nickel–rhenium neutral-atom pair in isolation, unrestricted formalism, lowest electronic state obtained by scalar-relativistic LDA (remark: unlike r2SCAN's) -> net number of unpaired spins (1.1 Å apart) 1, net number of unpaired spins (1.4 Å apart) 3
Mo(110)-(2×1)-O (θ = 1/2, 3-fold hollow sites), Cl atom (bonded to 3 Mo of the surface) of reacted SiMe3Cl (split into C3H9Si (on O) and Cl (on Mo)), surface coverage 0.89 nm⁻² by r²SCAN ΔSCF on r²SCAN+rVV10 geometries (remark: not checked against measurements; other products may be lower) -> core-level Cl 2p3/2 binding-energy shift (relative to Cl bonded to Si in gaseous SiMe3Cl, after adding the adsorbate-free surface's work function) -1.28 eV, initial-state part of the Cl 2p3/2 shift (relative to Cl bonded to Si in gaseous SiMe3Cl, after adding the adsorbate-free surface's work function) 1.87 eV, final-state (screening) part of the Cl 2p3/2 shift (relative to Cl bonded to Si in gaseous SiMe3Cl, after adding the adsorbate-free surface's work function) -3.15 eV